Calculated properties

vdW-DF2 predicts that cubic Laves phase CaPt$_{2}$ has a cell volume per atom of 20.9 A^3/atom.

PBE predicts that CoNi$_{2}$Ge$_{6}$ (space group I4/mmm) (biaxially strained by -0.5% in the (001) plane) has an a of 4.030 Å, a lattice constant c of 17.26 Å, a density ρ of 7.254 g/cm^3, a mean nearest-neighbour (NN) spacing of 2.464 Å, a shortest Ni–neighbor distance in the first coordination shell of 2.474 Å and a longest Ni–X distance (X = first-shell neighbor) of 2.496 Å.